SiHOC(CF₃)(CHC(CF₃)(O)) adsorbed on the Ru(0001) surface / rev-vdW-DF2 / d(O_ads–Ru_surf), shortest 2.18 Å / d(C_ads–Ru_surf), shortest 2.11 Å / d(Si_ads–Ru_surf), shortest 2.33 Å / longest O-C bond length in the adsorbate 1.40 Å / longest carbon-carbon bond length in the adsorbate 1.53 Å / length of the O–Si bond in the adsorbed state 1.68 Å